crystal	system	functional	remark	ionisation energy [eV]
Sb2SeTe2	sheet, two layers, parallel, Te over Sb	PBE+D3	doubtful	5.3
GST124	free-standing 2D crystal	LDA	doubtful	4.8
GaSe	sheet, two layers, parallel, Se over Se	PBE+D3(BJ)	-	5.6
WTe2	sheet, two layers, parallel, Te over Te	r²SCAN	-	4.8
cobalt(II) bromide	free-standing 2D crystal, parallel bilayer, Br-on-Co stacking	vdW-DF2	-	6.4
germanium selenide	free-standing 2D crystal	rev-vdW-DF2	doubtful	6.3
germanium carbide	free-standing 2D crystal	SCAN	-	5.0
GeSc2Se2Te2	sheet	rev-vdW-DF2	doubtful	5.4
Zn2PI	free-standing 2D crystal, bilayer, one layer rotated by 180°, I directly above P	PBE+D3(BJ)	doubtful	4.4
In2SeS	free-standing 2D crystal, bilayer, one layer rotated by 180°, Se directly above In	HSE06@PBE	doubtful	6.5
BiSbSeTe2	free-standing 2D crystal, 2L, parallel orientation, Te eclipsing Te	PBE+D3	doubtful	4.9
molybdenum ditelluride	free-standing 2D crystal, 2L, parallel orientation, Te eclipsing Te	LDA	-	5.1
Ga2SeS	free-standing 2D crystal, bilayer, one layer rotated by 180°, Se directly above S	HSE	doubtful	6.6
bismuth selenide	free-standing 2D crystal	PBE+D4	-	5.9
BiSbS3	free-standing 2D crystal, bilayer, one layer rotated by 180°, S directly above S	PBE+D3(BJ)	doubtful	6.0
WS2	sheet, two layers, turned 180°, S over S	r2SCAN+rVV10+SOC	-	5.7
GeBiSbTe4	free-standing 2D crystal, bilayer, one layer rotated by 180°, Te directly above Te	LDA	doubtful	5.4
Bi2Se2Te	free-standing 2D crystal	r2SCAN+D3(BJ)	-	6.2
boron nitride	free-standing 2D crystal, parallel bilayer, N-on-B stacking	r2SCAN+rVV10	doubtful	6.0
HgGeSe2	free-standing 2D crystal, bilayer, one layer rotated by 180°, Se directly above Se	LDA	doubtful	5.7
ZrSSe	free-standing 2D crystal, 2L, parallel orientation, Se eclipsing Se	HSE	doubtful	6.1
WSeTe	sheet	HSE06@PBE	doubtful	5.4
InSbSeTe2	free-standing 2D crystal, bilayer, one layer rotated by 180°, Te directly above Se	HSE06@PBE	doubtful	5.7
tin disulfide	free-standing 2D crystal	HSE	-	7.4